Calculated properties

We ran r2SCAN on Cu<sub>2</sub>Mg<sub>4</sub>Pt (space group #166) and found that its unscreened plasma energy of free electrons is 5.90 eV, its least unscreened plasma energy over polarisations is 5.15 eV, its lowest plasmon is 11.98 eV, its plasmonic quality −ε1/ε2 at 633 nm is 0.78, its sunlight absorbed by an opaque piece is 29 % and its daylight through a 10 nm film is 25 %. When Au<sub>4</sub>InLa<sub>2</sub>Si<sub>3</sub> (space group #115) is calculated with r2SCAN, the unscreened plasma energy of free electrons is 4.44 eV, the least unscreened plasma energy over polarisations is 3.41 eV, the lowest plasmon is 12.96 eV, the sunlight absorbed by an opaque piece is 45 %, the daylight through a 10 nm film is 21 % and the width of hyperbolic range is 0.00 eV. We ran r2SCAN on CaNiZn<sub>11</sub> (space group #12) and found that its unscreened plasma energy of free electrons is 5.44 eV, its least unscreened plasma energy over polarisations is 5.07 eV, its lowest plasmon is 12.06 eV, its plasmonic quality −ε1/ε2 at 633 nm is 0.33, its sunlight absorbed by an opaque piece is 27 % and its daylight through a 10 nm film is 17 %. We ran r2SCAN on CoRuSc<sub>6</sub> (space group #139) and found that its unscreened plasma energy of free electrons is 2.56 eV, its least unscreened plasma energy over polarisations is 2.18 eV, its lowest plasmon is 13.22 eV, its sunlight absorbed by an opaque piece is 49 %, its daylight through a 10 nm film is 29 % and its width of hyperbolic range is 0.00 eV. We ran r2SCAN on AgAu2Sn8 (space group C2/m) and found that its unscreened plasma energy of free electrons is 5.89 eV, its least unscreened plasma energy over polarisations is 5.13 eV, its lowest plasmon is 12.55 eV, its plasmonic quality −ε1/ε2 at 633 nm is 0.94, its sunlight absorbed by an opaque piece is 20 % and its daylight through a 10 nm film is 13 %. We ran r2SCAN on ordered Ta<sub>0.5</sub>Nb<sub>1.5</sub>GaC (space group #156) and found that its unscreened plasma energy of free electrons is 4.63 eV, its least unscreened plasma energy over polarisations is 2.82 eV, its lowest plasmon is 20.11 eV, its sunlight absorbed by an opaque piece is 47 %, its daylight through a 10 nm film is 24 % and its width of hyperbolic range is 0.00 eV. We ran r2SCAN on Ti6Al2N (space group I4/mmm) and found that its unscreened plasma energy of free electrons is 1.95 eV, its least unscreened plasma energy over polarisations is 1.76 eV, its lowest plasmon is 16.30 eV, its sunlight absorbed by an opaque piece is 46 %, its daylight through a 10 nm film is 23 % and its width of hyperbolic range is 0.00 eV. We ran r2SCAN on Al<sub>2</sub>Ga<sub>4</sub>Sc<sub>3</sub> (space group #12) and found that its unscreened plasma energy of free electrons is 3.53 eV, its least unscreened plasma energy over polarisations is 3.29 eV, its lowest plasmon is 15.02 eV, its sunlight absorbed by an opaque piece is 43 %, its daylight through a 10 nm film is 22 % and its width of hyperbolic range is 0.00 eV. When Al<sub>3</sub>Ca<sub>2</sub>Ge (space group #25) is calculated with r2SCAN, the unscreened plasma energy of free electrons is 3.69 eV, the least unscreened plasma energy over polarisations is 3.34 eV, the lowest plasmon is 13.09 eV, the sunlight absorbed by an opaque piece is 54 %, the daylight through a 10 nm film is 24 % and the width of hyperbolic range is 0.00 eV. When Cu<sub>2</sub>Zn<sub>5</sub> (space group #15) is calculated with r2SCAN, the unscreened plasma energy of free electrons is 8.53 eV, the least unscreened plasma energy over polarisations is 8.08 eV, the lowest plasmon is 12.29 eV, the plasmonic quality −ε1/ε2 at 633 nm is 0.13, the sunlight absorbed by an opaque piece is 24 % and the daylight through a 10 nm film is 22 %. We ran r2SCAN on Ni<sub>2</sub>Pd<sub>3</sub>Ti (space group #65) and found that its unscreened plasma energy of free electrons is 3.94 eV, its least unscreened plasma energy over polarisations is 3.16 eV, its lowest plasmon is 10.20 eV, its plasmonic quality −ε1/ε2 at 633 nm is 0.06, its sunlight absorbed by an opaque piece is 36 % and its daylight through a 10 nm film is 12 %. We ran r2SCAN on GaRuTa (space group #189) and found that its unscreened plasma energy of free electrons is 2.03 eV, its least unscreened plasma energy over polarisations is 1.75 eV, its lowest plasmon is 21.65 eV, its sunlight absorbed by an opaque piece is 46 %, its daylight through a 10 nm film is 11 % and its width of hyperbolic range is 0.00 eV.